DFT results

formula  space group  functional  remark  ΔE relative to I41md [meV/atom]
NbP  F-43m  r2SCAN  doubtful: it includes the strain energy of another functional's geometry  936.0